DFT results

- LaInO (P4/nmm), neutral H interstitial, 24-atom cell, from the pure elements: AM05 (remark: doubtful: it includes the strain energy of another functional's geometry) E_form -0.04 eV